Computed values

compound  system  functional  remark  C_Q (e²qQ/h) of ⁶⁷Zn [MHz]
glassy InGaZnO4  Zn atom (bonded to 4 O; 2.98 Å from the defect) at an O vacancy (charge 0; the missing O was bonded to 1 In and 2 Ga; nearest metals Ga at 1.6 Å, Ga at 1.8 Å, In at 2.3 Å, Zn at 2.9 Å and Zn at 3.0 Å)  HSE06 on r²SCAN geometries  such values missed their lab check; a learned potential made the glass  -25.3